Computed values

α-cristobalite SiO2(101) with 4.9 single silanols per nm², C atom (in C2H6OSSb; bonded to 2 H, O and C) of the adsorbed product of the step O-Sb(OEt)2* + H2S → O-Sb(OEt)(SH)* + EtOH (earlier: Sb(OEt)3 binds at O-H and loses OEt as EtOH), coverage 0.61 per nm²
functional: HSE06 ΔSCF on r2SCAN+rVV10 geometries
remark: not checked against measurements; the product may have lower forms; less sure, as electrons probably drifted into a level that the hole pulls down
core-level C 1s binding-energy shift (relative to C bonded to 2 H, O and C in gaseous Sb(OEt)3): 0.22 eV

a single Ti adatom on monolayer h-BN under 3% of biaxial tension
functional: r2SCAN+rVV10
remark: this method missed its lab check on barriers
hopping diffusion barrier in the easiest direction: 0.252 eV

cubic O$_3$Y$_2$ (Ia$\bar{3}$, #206), interstitial K diffusion, path: the lowest for long-range travel, charge +1
functional: HSE06
remark: not checked against measurements
lowest principal value of the saddle's elastic dipole less the ground state's orientation average (positive if it expands the crystal): -3.7 eV
middle principal value of the saddle's elastic dipole less the ground state's orientation average (positive if it expands the crystal): 5.9 eV
highest principal value of the saddle's elastic dipole less the ground state's orientation average (positive if it expands the crystal): 12.4 eV

amorphous Ga-Zn-O with Ga:Zn = 2:1, O atom (bonded to 2 Ga and 1 Zn; 2.81 Å from the defect) at an O vacancy with one H 3.0 Å away (charge -1; as H on metal; the missing O was bonded to 2 Ga and 2 Zn; the metals nearest to the vacant site are Ga at 1.1 Å, Ga at 1.7 Å, Zn at 2.5 Å, Ga at 3.2 Å and Zn at 3.4 Å)
functional: LAK on r2SCAN geometries
remark: such values missed their lab check; a learned potential made the glass; metals trap two of the electrons; includes a lasting rearrangement of the glass
quadrupole coupling C_Q of ¹⁷O: 4.78 MHz